Compound; Symmetry; Functional; Theoretical energy gap [eV]
RbBrF4; I4/mcm; PBE0; 6.12